Formula  System  Method  Length of the new Si-C bond in the product (shorter of two) [Å]  Length of the new Si-C bond in the product (longer of two) [Å]
F-terminated Si(100)-(2×1) (one F per dimer atom)  etch step (*Si)2(*SiF)SiF + CF2(g) → (*Si)(*SiF)SiF-CF2-*Si (CF2 inserting into the Si-Si back bond), 1.18 nm² cell  r²SCAN+rVV10  1.89  1.96